Ba2SrTe3 (P-3m1), electrons / r²SCAN + SOC / Seebeck coefficient at 300 K (doping 1e+18 per cm³) -488 μV/K / Seebeck coefficient at 300 K (doping 1e+19 per cm³) -292 μV/K / Seebeck coefficient at 300 K (doping 1e+20 per cm³) -119 μV/K / Seebeck coefficient at 300 K (doping 1e+21 per cm³) -28 μV/K
monoclinic NbSeCl3 (#13) / r²SCAN + SOC (remark: The undoped crystal's own electrons and holes change the coefficient by 10 μV/K or more up to 10¹⁹ per cm³ at 900 K, and the second set's often at heavier doping and lower temperature too. Those values hang on the gap, and on giving electrons and holes the same relaxation time. r2SCAN usually makes a gap too narrow. HSE06 gives these bands a gap of 1.81 eV) / undoped conductivity over relaxation time (600 K) 0.00026 ×10¹⁸ per Ω m s / undoped conductivity over relaxation time (900 K) 0.011 ×10¹⁸ per Ω m s